compound	space group	system	experimental value	theory	result
orthorhombic Hg2K	Imma, no. 74	lanthanum-for-potassium substitution (La(K)), substituted fraction x = 1/8	-	PBEsol	mean density of states in a window of roughly ±0.4 eV centred on E_F 0.562 states/eV per atom
trigonal Hf2S3Se3Ti	P3m1, no. 156	arsenic-for-sulfur substitution (As(S)) (site 3 of 3), x_As = 16.7%	-	PBE+D3(BJ)	computed HOMO-LUMO energy gap ΔE_HL 0.000 eV
monoclinic ordered Hf0.25Zr0.25Ti0.5O2	Pm, no. 6	-	-	PBEsol	highest Γ-point phonon frequency of the simulation cell 972.9 cm⁻¹; ΔH_mix relative to ZrTiO4 (Pmc21) and HfTiO4 (Pmc21) 0.157 meV per atom
tetragonal Pb3SSeTe	I4mm, no. 107	-	-	r2SCAN	computed minimum direct band gap 0.536 eV
monoclinic Ge4NbTi	C2, no. 5	scandium-for-titanium substitution (Sc(Ti)), substituted fraction x = 1/5	-	r2SCAN	mean density of states in a window of roughly ±0.4 eV centred on E_F 0.447 states/eV per atom
Ru3RhCo2Al6	P2/m	-	-	PBE	computed E_g 0.00 eV
(110)-oriented InSb-I surface	-	13.7 Å thick film	electron affinity 4.59 eV (single crystal, (110) face, photoelectric threshold minus gap)	LDA	electron affinity χ 4.18 eV
ZrGaH3	Cmcm	-	-	SevenNet-0 (machine-learned potential)	formation enthalpy -0.20 eV atom⁻¹